[DFT-PBE] TiReSi (P-62m), +3% uniaxial strain along [0001]: softest optical mode frequency at q = 0 (negative if unstable) = 140.6 cm^-1
[PW91] HfZrO4, sheet, -1% uniaxial strain in its plane, at right angles to a shortest lattice vector: conduction band minimum below the vacuum level = 3.66 eV
[DFT-PBE] ZrTiPd₂Sn₂ (P4̄m2, #115) (remark: doubtful): effective mass of electrons = 0.70 m_0
[CHGNet 0.3.0 (machine-learned potential)] ZrSi₂O₆ (C222, #21), +3% shear deformation between [001] and [100]: strain energy = 0.963 meV atom⁻¹, stress in shear = 0.621 GPa